| Formula | Space group | Theory | Computed E<sub>g</sub> (direct) [eV] |
|---|---|---|---|
| TlCaI<sub>3</sub> | R3c | HSE | 4.50 |
| Be5AlC3 | R-3m | r²SCAN | 1.64 |